Computed values

compound & symmetry & system & theory & remark & result \\
\hline
trigonal hafnium molybdate & #163 & H at an interstitial site (H_i) & DFT-HSE06 & - & transition level above valence band (+1/0) 3.78 eV; transition level below conduction band (+1/0) 0.88 eV \\
beta-thorium(IV) chloride & - & Th interstitial (Th_i) & r2SCAN+rVV10 with HSE06 band edges & From another starting structure this defect rearranged the whole cell, so a lower form exists, its energies are upper limits, and its levels may be wrong & transition level above valence band (+1/0) 4.30 eV; transition level below conduction band (+1/0) 1.02 eV; transition level above valence band (0/-1) 4.62 eV; transition level below conduction band (0/-1) 0.69 eV; transition level above valence band (-1/-2) 4.93 eV; transition level below conduction band (-1/-2) 0.38 eV \\